r²SCAN predicts that the (103) surface of ThCr2Si2-type LuIr2Si2 (space group I4/mmm) has a work function of 4.5 eV.

r²SCAN predicts that the (211) surface of cubic Mo3Ir (space group #223) has a work function of 4.5 eV.

r²SCAN gives the (20-1) surface of TaSb2 (space group C2/m) a work function of 4.8 eV.

r²SCAN predicts that the (013) surface of orthorhombic HfNiP (space group #62) (spin polarisation off) has a work function of 3.9 eV.

r²SCAN gives the (101) surface of YbNi2As2 (space group P4/nmm) (no spin) a work function of 3.3 eV.

r²SCAN gives the (101) surface of orthorhombic Pt2B (space group #58) a work function of 5.5 eV.

r²SCAN gives the (0001) surface of rhombohedral BaZr3N4 (space group #166) a work function of 2.8 eV.

r²SCAN predicts that the (100) surface of orthorhombic Y3Ni2RhSb3 (space group #44) (spin polarisation off) has a work function of 3.7 eV.

r²SCAN predicts that the (0001) surface of hexagonal BaNi2P4 (space group #180) (spin polarisation off) has a work function of 2.7 eV.

r²SCAN gives the (001) surface of V2W (space group Cmme) a work function of 4.6 eV.

r²SCAN gives the (100) surface of orthorhombic Pt2CuB (space group #71) a work function of 4.9 eV.

r²SCAN predicts that the (01-11) surface of trigonal ScHfN2 (space group #164) has a work function of 3.5 eV.

r²SCAN predicts that the (116) surface of tetragonal Mg3Pt17Ga4 (space group #139) has a work function of 4.9 eV.

r²SCAN gives the (0001) surface of rhombohedral Y2Zr5N8 (space group #166) a work function of 6.1 eV.

r2SCAN+rVV10 gives the (110) surface of cubic CaPtBi (space group #216) a work function of 3.6 eV.

r²SCAN gives the (101) surface of tetragonal MnFeCo2 (space group #123) a work function of 4.2 eV.

GGA-PBEsol predicts that the (210) surface of cubic RbWO3 (space group #221) has a work function of 2.5 eV.

r²SCAN gives the (310) surface of cubic TaO (space group #221) a work function of 3.5 eV.

GGA-PBEsol gives the (001) surface of NbMoAs2S4 (space group P21/c) a work function of 6.1 eV.

r2SCAN+rVV10 gives the (331) surface of cubic Ta3Nb (space group #225) a work function of 4.4 eV.

r²SCAN predicts that the (310) surface of cubic Nb3Al2C (space group #213) has a work function of 4.1 eV.

r²SCAN gives the (101) surface of monoclinic ScTiCo2Si2 (space group #11) a work function of 3.6 eV.

r²SCAN gives the (210) surface of orthorhombic ZrAs2 (space group #62) a work function of 4.5 eV.

r2SCAN+rVV10 predicts that the (001) surface of tetragonal HfZr2S3 (space group #129) has a work function of 3.4 eV.